Calculated properties

We ran r2SCAN+rVV10 on PbC2O4·2H2O (space group Pnma) and found that its m*_DOS (electrons) is 12 m_e, its effective conduction band density of states (300 K) is 1.1e+21 cm⁻³, its gap to the next-higher conduction band is 0.00 eV, its mh* is 2.2 m_e, its mh* (DOS) is 3.2 m_e and its effective DOS Nv (T = 300 K) is 1.4e+20 cm⁻³.
We ran DFT (r2SCAN) on Y3ScAs4 (space group Cmmm) and found that its volume-normalized absorption cross section of a small nanosphere in water (400–700 nm) is 12 μm²/μm³ and its volume-normalized absorption cross section of a small nanosphere in water (700–1350 nm) is 3.7 μm²/μm³.
When YMg12 (space group I4/mmm) is calculated with DFT (r2SCAN), the Bader volume averaged over Y sites is 23.4 Å^3 and the Bader volume averaged over Mg sites is 16.2 Å^3.
When Sc4AuInC2 (space group P-6m2) is calculated with DFT (r2SCAN), the magnetization is 0.052 T and the spin polarization at the Fermi level is 44 %.